Computed values

[r²SCAN] Mo2C (dimolybdenum carbide) (Pbcn, no. 60), bound B–vacancy pair, with the vacancy on the C site,, nearest neighbors of B: 6 Mo: shortest B-Mo distance = 2.13 Å, distance of B from the nearest ideal C site (a vacated one) = 0.01 Å
[r²SCAN] MoP (molybdenum phosphide) (P-6m2, no. 187), B hopping between interstitial positions, B at the maximum of the energy profile for [001] diffusion, with 3 Mo and 3 P as neighbors: shortest B-Mo distance = 2.11 Å, shortest B-P distance = 2.15 Å, distance of B from the nearest ideal Mo site = 1.96 Å, length of B's hop = 1.59 Å